- amorphous SiO2 with 4.1 OH groups/nm², C atom (in a molecule with no bond to the surface; bonded to 3 H and Si; one of 3 alike) of intact adsorbed SiMe3(OEt), surface coverage 0.69 nm⁻²: r²SCAN ΔSCF on r²SCAN+rVV10 geometries (remark: its lab check passed, but had no case like this; one small patch, and a learned potential made the glass; the surface is metastable, as it has a lower form) C 1s core-electron binding energy (CEBE) from the adsorbate-free substrate's vacuum level on a scale anchored to one measured line 289.46 eV